First-principles data

When the nickel chromium titanium oxide Ni2Cr2Ti2O9 in P-3c1, #165 is calculated with r²SCAN+U, the D_calc is 5.13 g/cm³ and the energy above the convex hull of competing phases is 34 meV atom⁻¹.

We ran r²SCAN+rVV10 on HgZnSn2P4 in I-42m and found that its D_calc is 5.51 g/cm³, its energy above the convex hull of competing phases is 31 meV atom⁻¹ and its energy of cohesion is 3.07 eV atom⁻¹.

When the sodium palladium oxide Na4Pd2O in P4/nmm, #129 is calculated with DFT (r2SCAN), the D_calc is 4.72 g/cm³, the energy above the convex hull of competing phases is 85 meV atom⁻¹, the energy of cohesion is 2.77 eV atom⁻¹ and the total density of states (TDOS) at E_F is 0.18 per eV per atom.

Measurements on AlSb (F-43m) find a density of 4.26 g/cm³ (300 K). Measurements on AlSb (zincblende, F-43m) find a cohesive energy of 694 kJ/mol (298 K, atomization enthalpy from thermochemical data). When aluminum antimonide in P42/mnm, #136 is calculated with r²SCAN+rVV10, the D_calc is 4.03 g/cm³, the energy above the convex hull of competing phases is 84 meV atom⁻¹ and the energy of cohesion is 3.42 eV atom⁻¹.

When the sodium mercury tin sulfide Na2HgSnS4 in I-4, #82 is calculated with DFT (r2SCAN), the D_calc is 3.80 g/cm³, the energy above the convex hull of competing phases is 36 meV atom⁻¹ and the energy of cohesion is 3.01 eV atom⁻¹.

We ran DFT (r2SCAN) on ScZr2C3 in C2/m and found that its D_calc is 5.29 g/cm³, its energy above the convex hull of competing phases is 190 meV atom⁻¹, its energy of cohesion is 7.05 eV atom⁻¹ and its total density of states (TDOS) at E_F is 0.35 per eV per atom.

When Tl2Sb2O(PO4)2 in P21212, #18 is calculated with DFT (r2SCAN), the D_calc is 5.31 g/cm³, the energy above the convex hull of competing phases is 27 meV atom⁻¹ and the energy of cohesion is 4.58 eV atom⁻¹.

When GaBCH3F3 in P-3m1, #164 is calculated with r²SCAN+D4, the D_calc is 1.99 g/cm³ and the energy above the convex hull of competing phases is 96 meV atom⁻¹.